[HSE06-D3(BJ)//r2SCAN+rVV10] low-cristobalite SiO2(101) with 4.9 single silanol groups per square nanometre, reaction O-SiPh(OMe)2* + H2O → O-Si(OH)(OMe)2* + C6H6 (co-reactant's ligand exchange; following O-H* + SiPh(OMe)3 → O-SiPh(OMe)2* + MeOH; the grafted Si is bonded to one O of the surface), A = 1.63 nm² per surface cell (remark: r2SCAN+rVV10 missed its lab check on barriers): activation energy from the adsorbed state = 2.30 eV, ETS relative to separated reactants = 1.56 eV, barrier for the back reaction of the adsorbed products = 2.68 eV
[ωB97M-V//r2SCAN+rVV10 with a CCSD(T) cluster correction] Cl-terminated Si(110), reaction SiCl2(g) + Cl* → SiCl3* (insertion in a surface bond) at a surface Si atom, A = 1.25 nm² per surface cell (remark: not checked against measurements; includes the strain of a crowded layer): activation energy from the adsorbed state = 1.41 eV, ETS relative to separated reactants = 1.05 eV, ΔE‡_rev = 1.98 eV, max(Ej − Ei) over all states i and later states j of the reaction path = 1.41 eV